4H-silicon carbide, hydrogen–chlorine complex (H_i–Cl_C), quasi-cubic C site, spin moment 0 μB in charge state +2 and 1 μB in charge state +1 | r²SCAN + one-dimensional multiphonon theory with HSE06 coupling (remark: depends on the cell's size; other routes probably dominate; such values missed their lab check badly, and real capture can be far faster) | direct multiphonon hole capture cross-section at 300 K, charge state +1: 3.7e-23 cm²
monoclinic HfO2 [P21/c], N on O's site next to N on O's site, on the O site with 3 Hf neighbours at a mean 2.08 Å and the O site with 3 Hf neighbours at a mean 2.08 Å, net spin 1 μB at charge +3 and 2 μB at charge +2, in a metastable form at charge +2 | r²SCAN + one-dimensional multiphonon theory with HSE06 coupling (remark: it has rearranged away from the named sites; other routes probably dominate; such values missed their lab check badly, and real capture can be far faster) | direct multiphonon electron capture cross-section at 300 K, charge state +3: 2.6e-21 cm²